Calculated properties

Q: What does DD-PBE0 give for V_O in low-density a-InGaZnO₄ (4.75 g/cm³) (remark: a learned potential made the glass; not checked against measurements)?
A: The standard deviation over samples of the transition level (+2/0, between each charge's most stable site) is 0.08 eV.

Task: estimate the DD-PBE0 result for interstitial H in amorphous Ga-Zn oxide (Ga:Zn = 1:5) (remark: a learned potential made the glass; not checked against measurements).
Answer: standard deviation over samples of the transition level (+1/-1, between each charge's most stable site, counting only the hydride at -1) 0.17 eV

Q: What does r²SCAN give for hydrogen interstitial defect in a-In-Ga-O, In/Ga = 1/1 (remark: a learned potential made the glass; not checked against measurements; the RPA puts such levels lower in energy)?
A: The standard deviation over samples of the transition level (+1/-1, between each charge's most stable site, counting only the hydride at -1) is 0.07 eV.

Task: estimate the HSE06 (relaxed in HSE06) result for hydrogen interstitial defect in amorphous In-Ga-Zn oxide of metal composition In:Ga:Zn = 3:1:2 (remark: a learned potential made the glass; not checked against measurements; the RPA puts such levels lower in energy; some of its traps are shallow in r2SCAN, and may ionise in a larger cell).
Answer: standard deviation over samples of the transition level (+1/-1, between each charge's most stable site) 0.15 eV

Q: What does HSE06 give for oxygen vacancy in amorphous indium–zinc oxide (In:Zn atomic ratio 5:1) (remark: a learned potential made the glass; not checked against measurements; the RPA puts such levels lower in energy; some of its traps are shallow in r2SCAN, and may ionise in a larger cell)?
A: The standard deviation over samples of the transition level (+2/0, between each charge's most stable site) is 0.14 eV.

Q: What does DD-PBE0 give for an O vacancy in amorphous Ga-Zn oxide (Ga:Zn = 1:1) (remark: a learned potential made the glass; not checked against measurements)?
A: The standard deviation over samples of the transition level (+2/0, between each charge's most stable site) is 0.18 eV.

Q: What does HSE06 (relaxed in HSE06) give for an O vacancy in amorphous In-Ga-Zn oxide (In:Ga:Zn = 3:2:1) (remark: a learned potential made the glass; not checked against measurements; the RPA puts such levels lower in energy)?
A: The standard deviation over samples of the transition level (+2/0, between each charge's most stable site) is 0.18 eV.

Q: What does r²SCAN give for hydrogen interstitial defect in amorphous In-Ga-Zn oxide of metal composition In:Ga:Zn = 5:1:6 (remark: a learned potential made the glass; not checked against measurements; the RPA puts such levels lower in energy; some of its traps are shallow in r2SCAN, and may ionise in a larger cell)?
A: The standard deviation over samples of the transition level (+1/-1, between each charge's most stable site) is 0.11 eV.

Task: estimate the HISS result for oxygen vacancy in amorphous gallium–zinc oxide (Ga:Zn atomic ratio 5:1) (remark: a learned potential made the glass; not checked against measurements).
Answer: standard deviation over samples of the transition level (+2/0, between each charge's most stable site) 0.18 eV

Task: estimate the r²SCAN result for an O vacancy in amorphous In2O3 (remark: a learned potential made the glass; not checked against measurements; the RPA puts such levels lower in energy; some of its traps are shallow in r2SCAN, and may ionise in a larger cell).
Answer: standard deviation over samples of the transition level (+2/0, between each charge's most stable site) 0.10 eV